Computed values

Within transition-state theory on rev-vdW-DF2//r²SCAN+rVV10, MoOCl4 adsorbed on dried a-SiO2 with strained, exposed Si sites and 1.4 free OH/nm² (1.45 nm² cell) (remark: not checked against measurements; one patch of a glass that a learned potential made; the slab has a lower form) is found to have a molecular desorption activation energy from the local Arrhenius slope at 250 °C of 0.60 eV, a base-10 logarithm of the rate constant for desorption of the intact molecule in s⁻¹ at 150 °C of 10.3, a base-10 logarithm of the rate constant for desorption of the intact molecule in s⁻¹ at 250 °C of 11.7 and a base-10 logarithm of the rate constant for desorption of the intact molecule in s⁻¹ at 350 °C of 12.6.